Calculated properties

[r2SCAN meta-GGA] intermetallic Hf2Fe3Sn (No. 194), neutral Sn antisite on the Hf site (Sn_Hf), simulation box of 36 atoms: density of states within about 0.4 eV of the Fermi level = 0.576 states/eV per atom, spin polarisation near the Fermi level = -3.48 %, net spin moment of the cell = 31.83 μB, largest spin moment on one atom = 2.462 μB
[rev-vdW-DF2] tetragonal BiOBr, neutral Br vacancy (V_Br), pure-element reservoirs, 24-atom supercell: formation energy = 3.19 eV
[PET-OMat-S (machine-learned potential)] rubidium strontium chloride RbSrCl3 (No. 62): shear modulus (Hill average) = 8.21 GPa, Young's modulus (Hill average) = 21.57 GPa, Poisson's ratio (Hill average) = 0.314, longitudinal speed of sound in a polycrystal = 3.364 km/s, transverse speed of sound in a polycrystal = 1.751 km/s, elastic Debye temperature = 178.9 K
[optB88-vdW] (110)-oriented intermetallic CaZnSn surface (No. 216), 4.7 Å thin film: work function = 3.16 eV
[MS1] NaAg2Cl3 (I4/mmm), (100) surface, 3.9 Å film: electron affinity = 3.32 eV
[HSE06 hybrid DFT] Ga3AlN3As (Cm), Cd substituting for Al (site 1 of 2), 1 in 4: density of states within about 0.4 eV of the Fermi level = 0.043 states/eV per atom
[r2SCAN meta-GGA] barium lead hafnium oxide BaPbHf2O6 (No. 44), F-on-O substitution (F_O) (site 1 of 3), substitution level 1/18: calculated widest gap near the Fermi level = 3.814 eV, calculated gap between filled and empty levels = 0.000 eV
[PET-MAD-S 1.6 (machine-learned potential)] V5S4 (I4/m), Li substituting for V (7-fold site), 1 in 15: substitution energy = -0.43 eV
[OFR2] zirconium telluride Zr5Te4 (No. 87), Re-on-Zr substitution (Re_Zr) (12-fold site), substitution level 1/15: density of states within about 0.4 eV of the Fermi level = 0.625 states/eV per atom
[GGA-PBEsol] Sc2TiVO6 (R3), Hf substituting for Sc (site 2 of 2), 12.5% Hf (remark: not the ground state): net spin moment of the cell = 11 μB, largest spin moment on one atom = 1.820 μB
[vdW-DF2] CaBe2Ge2-type ThCo2P2, As-on-P substitution (As_P) (4-fold site), substitution level 1/12: density of states within about 0.4 eV of the Fermi level = 0.513 states/eV per atom, spin polarisation near the Fermi level = 3.12 %, net spin moment of the cell = 3.749 μB, largest spin moment on one atom = 0.752 μB
[r2SCAN meta-GGA] UIrAl (P-62m), (10-10) surface, 11.8 Å film: density of states within about 0.2 eV of the Fermi level = 0.833 states/eV per atom, spin polarisation near the Fermi level = 29.65 %, largest spin moment on one atom = 2.504 μB